Simulation summary

Formula  System  Theory  Remark  Core-level C 1s binding-energy shift (relative to C bonded to 3 H and N in gaseous Zr(NEtMe)4, a mean over 4 such atoms) [eV]  Initial-state part of the C 1s shift (relative to C bonded to 3 H and N in gaseous Zr(NEtMe)4, a mean over 4 such atoms) [eV]  Final-state (screening) part of the C 1s shift (relative to C bonded to 3 H and N in gaseous Zr(NEtMe)4, a mean over 4 such atoms) [eV]
a-SiO$_{2}$ functionalized with OH at 4.1 groups/nm²  C atom (in C12H34N4Zr; bonded to 3 H and N; one of 4 alike) of reacted Zr(NEtMe)4 (turned into C12H34N4Zr (with H2 from the slab, on O)), coverage 0.69 per nm²  r²SCAN ΔSCF on r²SCAN+rVV10 geometries  not checked against measurements; one small patch, and a learned potential made the glass; the surface is metastable, as it has a lower form; other products may be lower  0.72  1.33  -0.61